| Compound | System | Functional | Remark | Energy of the transition state relative to the gas-phase reactant [eV] |
|---|---|---|---|---|
| CH$_3$OH(a) → CH$_2$OH(a) + H(a) on the Mo(110) surface with a preadsorbed fluorine density of 7.1 atoms/nm² | slab area 1.12 × 10⁻¹⁴ cm² per cell | rev-vdW-DF2 | this method missed its lab check on clean surfaces' barriers; the barrier may be too high, as the path starts above the reactants' lowest state; the layer rearranges into a higher form than its reference, and a lower one may exist; any barrier to entering the layer is left out | 0.09 |
| reaction Ru(cod)(CO)3* → Ru(cyclo[CCH2CH2CHCHCH2CH2CH])(CO)3* + H* on Ru(0001) | cod: 1,5-cyclooctadiene | RPBE//rev-vdW-DF2 | - | -0.66 |